DFT results

## AlH₂F adsorbed on the Mo(110) surface
detailed balance with unit sticking on r2SCAN+rVV10//rev-vdW-DF2 results
remark: the same calculation in rev-vdW-DF2 missed its lab check on binding energies; some starts fell apart, so it may be short-lived
log₁₀ of the desorption rate coefficient in s⁻¹ at 200 °C: -18.8
log₁₀ of the desorption rate coefficient in s⁻¹ at 300 °C: -12.7
log₁₀ of the desorption rate coefficient in s⁻¹ at 400 °C: -8.4